Calculated properties

| Compound | System | Functional | Remark | ¹⁷O quadrupole coupling C_Q (eQV_zz/h) [MHz] |
|---|---|---|---|---|
| reduced-density amorphous InGaZnO4 (ρ = 5.53 g cm⁻³) | O atom (bonded to 3 Ga; 2.66 Å from the defect) at an O vacancy holding one H (charge +1; as H on metal; the missing O was bonded to 1 Ga and 3 Zn; nearest metals Ga at 1.9 Å, Zn at 2.1 Å, Zn at 2.7 Å, Zn at 3.3 Å and Zn at 3.4 Å) | HSE06 on r2SCAN geometries | such values missed their lab check; a learned potential made the glass | 5.09 |